First-principles data

La2 O4 Sr1 (I4̄2d) was studied in r2SCAN meta-GGA, where its ΔHf equals -3.42 eV per atom. Within DFT (PBEsol), Bi2 O3 (Pbcn) is found to have a ΔHf of -1.23 eV per atom. In experiments on Bi2 O3 (monoclinic, P21/c), the formation enthalpy is -574 kJ/mol, or -1.19 eV/atom (298 K). Within r2SCAN meta-GGA, O6 Pb1 Ta2 (P3̄1m) is found to have a ΔHf of -2.74 eV per atom. Within r2SCAN+rVV10, Hg1 Pt1 S2 (C2/m) is found to have a ΔHf of -0.34 eV per atom. Within r2SCAN meta-GGA, Ge2 Ru2 Sn1 (P4̄c2) is found to have a ΔHf of -0.25 eV per atom. Li1 Rb2 Sb1 (Fm3̄m) (nonmagnetic calculation) was studied in r2SCAN+rVV10, where its ΔHf equals -0.24 eV per atom. F1 O1 Sb1 (C222) was studied in DFT (PBE), where its ΔHf equals -1.65 eV per atom. Within r2SCAN+U, VPO4·H2O (C2/c) is found to have a ΔHf of -2.11 eV per atom. Within r2SCAN+D4, H1 Hf1 N1 O1 (Pnma) is found to have a ΔHf of -2.08 eV per atom. Within r2SCAN+rVV10, MgFeBr4 (R-3m) is found to have a ΔHf of -1.20 eV per atom. Within r2SCAN+rVV10, anti-CdI2-type W₂C is found to have a ΔHf of 0.05 eV per atom. When it is measured, the formation enthalpy is -26.4 kJ/mol (298 K). Within r2SCAN+U, B1 F5 Fe1 (C2/c) is found to have a ΔHf of -2.85 eV per atom. Within DFT (PBE), Cd3 Cr1 Zr2 (Pc) is found to have a ΔHf of 0.15 eV per atom. BiCuS2 (Pnma) was studied in HSEsol, where its ΔHf equals -0.36 eV per atom. In experiments on BiCuS2 (Pnma), the formation enthalpy is -138.2 kJ/mol (298 K, EMF). cubic CoZrF₆ (Fm3̄m) was studied in r2SCAN meta-GGA, where its ΔHf equals -3.34 eV per atom. BiFeO3 (Pcca) was studied in r2SCAN+rVV10, where its ΔHf equals -1.53 eV per atom. Within r2SCAN+rVV10, As1 Cs1 O6 Te1 (P312) is found to have a ΔHf of -1.46 eV per atom. Within HSEsol, Ba1 O2 Sr1 (R3̄m) is found to have a ΔHf of -2.74 eV per atom. Within r2SCANh, H2 K3 P1 Zn1 (Imm2) is found to have a ΔHf of -0.30 eV per atom. Within DFT (PBE), Br3 Cs4 I1 (Pm3̄m) is found to have a ΔHf of -1.74 eV per atom. Li1 O6 Tc2 V1 (Pnnm) was studied in r2SCAN+U, where its ΔHf equals -2.00 eV per atom. Within optB86b-vdW, PbAu2S2 (I41/amd) is found to have a ΔHf of -0.21 eV per atom. Within HSE06 hybrid DFT, baddeleyite-type LuOF is found to have a ΔHf of -3.98 eV per atom. Ti9Ge (Cmcm) was studied in r2SCAN meta-GGA, where its ΔHf equals -0.14 eV per atom.